First-principles data

We ran r2SCAN+U on monoclinic Co2O7PV (Cm) and found that its effective density of states in the valence band at 300 K is 4.5e+20 cm⁻³, its VB1–VB2 splitting in the spin channel of the VBM is 0.12 eV and its depth of the opposite-spin valence-band top below the VBM is 0.09 eV.

When rhombohedral Li6NpO6Rb (R-3m) is calculated with DFT-r2SCAN, the effective density of states in the valence band at 300 K is 5.1e+20 cm⁻³, the VB1–VB2 splitting in the spin channel of the VBM is 0.48 eV and the depth of the opposite-spin valence-band top below the VBM is 1.89 eV.